Simulation summary

## La$_{2}$PdGa$_{7}$ (P4mm, no. 99)
DFT-r2SCAN results
Ga 4s PDOS per atom integrated over occupied states: 1.0
mean energy of the filled gallium 4s states measured from the Fermi level: -6.68 eV
Ga 4p PDOS per atom integrated over occupied states: 2.0
mean energy of the filled gallium 4p states measured from the Fermi level: -3.46 eV

## CeYCu$_{2}$O$_{2}$Te$_{2}$ (P4mm, no. 99)
r2SCAN shifted to the HSE06 gap results
refractive index for 589 nm light polarised normal to the c axis: 2.79
refractive index along the c axis at 589 nm: 2.72

## Ac4Ir2Se (R-3m)
r2SCAN+rVV10 results
Drude plasma energy ħΩ_p: 0.89 eV
RMS Fermi velocity: 2.42 ×10⁵ m/s
bulk resistivity × electron mean free path: 166 ×10⁻¹⁶ Ω m²
ω$_{p}$,min: 0.60 eV
plasma frequency along the direction where it is highest: 1.00 eV
resistivity × MFP along the best axis: 134 ×10⁻¹⁶ Ω m²

## Ru3Rh2Pt (C2/m)
DFT-r2SCAN results
DOS(E$_{F}$) (with SOC): 1.05 per eV per atom
cohesion energy calculated with SO coupling: 5.66 eV per atom

## SrGeIrO$_{5}$ (C2/c, no. 15)
DFT-r2SCAN results
average volume per atom: 12.8 Å³/atom

## Li$_{4}$Ca$_{2}$MgSi$_{2}$N$_{6}$ (C2/m, no. 12)
r2SCAN with spin–orbit coupling results
r²SCAN energy gap with spin-orbit interaction: 3.80 eV

## Ca$_{3}$Ir$_{4}$Sn$_{4}$ (I$\bar{4}$3m, no. 217)
DFT-r2SCAN results
Drude plasma energy ħΩ_p: 2.12 eV
RMS Fermi velocity: 2.32 ×10⁵ m/s
bulk resistivity × electron mean free path: 30.2 ×10⁻¹⁶ Ω m²

## Y$_{2}$Rh$_{5}$InAl$_{2}$ (P4/mbm, no. 127)
DFT-r2SCAN results
electric field gradient (EFG) V$_{zz}$ at yttrium nuclei: -5.96 ×10²¹ V/m²
yttrium electric field gradient (EFG) asymmetry parameter: 0.79
electric field gradient (EFG) V$_{zz}$ at indium nuclei: 4.34 ×10²¹ V/m²
indium electric field gradient (EFG) asymmetry parameter: 0.00
absolute value of eQV_zz/h at the indium nucleus: 81.1 MHz
highest pure quadrupole resonance frequency of indium: 13.5 MHz

## C$_{20}$H$_{40}$CoN$_{4}$O$_{12}$ (P$\bar{1}$, no. 2)
DFT-HSE06 results
calculated band gap: 3.67 eV

## La$_{2}$MgRh$_{5}$B$_{2}$ (P4/mbm, no. 127)
DFT-r2SCAN results
lanthanum 5d density of states at the Fermi energy per eV per lanthanum atom: 0.24
lanthanum 4f density of states at the Fermi energy per eV per lanthanum atom: 0.035
rhodium 4d density of states at the Fermi energy per eV per rhodium atom: 0.33
boron 2p density of states at the Fermi energy per eV per boron atom: 0.23

## CaLa$_{2}$Zn$_{4}$Si$_{4}$ (Immm, no. 71)
DFT-r2SCAN results
abs. cross section per particle volume (small sphere in water, 400–700 nm): 11 μm²/μm³
abs. cross section per particle volume (small sphere in water, 700–1350 nm): 4.7 μm²/μm³

## Sr2Au7In2 (C2/m)
DFT-r2SCAN results
average partial charge on strontium by Bader partitioning: 1.45 e
average partial charge on gold by Bader partitioning: -0.57 e
average partial charge on indium by Bader partitioning: 0.56 e

## Sr$_{2}$Ni$_{4}$GeP$_{3}$ (P4mm, no. 99)
DFT-r2SCAN results
bulk modulus B$_{0}$: 66 GPa

## La$_{2}$NiIr$_{3}$Ga$_{4}$ (P$\bar{4}$m2, no. 115)
DFT-r2SCAN results
CIE 1976 lightness: 78
a*: -2
color parameter b*: -1
chroma (C*$_{ab}$): 3

## Ag$_{4}$Au$_{5}$In (P4/mmm, no. 123)
DFT-r2SCAN results
average volume per atom: 18.1 Å³/atom

## Mn$_{3}$(SeO$_{3}$)$_{3}$·H$_{2}$O (P$\bar{1}$, no. 2)
r2SCAN+U results
Mn 3d PDOS per atom integrated over occupied states: 5.1
DOS-weighted average of E − E$_{VBM}$ over occupied Mn 3d states: -2.68 eV
H 1s PDOS per atom integrated over occupied states: 0.3
DOS-weighted average of E − E$_{VBM}$ over occupied H 1s states: -8.49 eV
Se 4p PDOS per atom integrated over occupied states: 2.1
DOS-weighted average of E − E$_{VBM}$ over occupied Se 4p states: -6.12 eV

## Ba$_{2}$Fe$_{2}$OS$_{2}$F$_{2}$ (I4/mmm, no. 139)
DFT-r2SCAN results
average volume of barium atoms by Bader partitioning: 23.4 Å^3
average volume of iron atoms by Bader partitioning: 10.7 Å^3
average volume of oxygen atoms by Bader partitioning: 12.5 Å^3
average volume of sulfur atoms by Bader partitioning: 26.4 Å^3
average volume of fluorine atoms by Bader partitioning: 14.3 Å^3

## Sr$_{5}$Bi$_{2}$OS (P4/mmm, no. 123)
r2SCAN+rVV10 results
formation energy relative to the convex hull: 76 meV per atom
atomization energy per atom: 4.13 eV per atom
calculated density: 5.37 g/cc
formation energy per atom including spin-orbit coupling: -1.814 eV per atom

## AgInI$_{4}$ (I$\bar{4}$, no. 82)
r2SCAN+rVV10 results
electric field gradient (EFG) V$_{zz}$ at iodine nuclei: 50.1 ×10²¹ V/m²
iodine electric field gradient (EFG) asymmetry parameter: 0.66
absolute value of eQV_zz/h at the iodine nucleus: 833 MHz
highest pure quadrupole resonance frequency of iodine: 233 MHz

## BaZn$_{2}$Hf$_{2}$O$_{7}$ (I4/mmm, no. 139)
r2SCAN shifted to the HSE06 gap results
direct absorption onset at α = 1 μm⁻¹: 5.23 eV
calculated blueshift of the absorption onset from the bandgap: 0.60 eV
direct absorption onset at α = 10 μm⁻¹: 5.97 eV
direct absorption coefficient at 589 nm: 0.00 per μm
η$_{max}$ of an ideal 0.5 μm thick solar cell (direct transitions only): 0.0 %

## UHBrCl (R3m, no. 160)
r2SCAN+rVV10 results
heat of formation: -1.54 eV per atom

## SrPdGa (Pnma, no. 62)
DFT-r2SCAN results
ρ × λ (worst axis): 23.0 ×10⁻¹⁶ Ω m²

## CrTe$_{3}$ (chromium tritelluride) (P$\bar{1}$, no. 2)
r2SCAN+rVV10 results
DOS(E$_{F}$) (with SOC): 0.23 per eV per atom

## MgCoP (P4/nmm, no. 129)
DFT-r2SCAN results
ρ × λ (worst axis): 43.0 ×10⁻¹⁶ Ω m²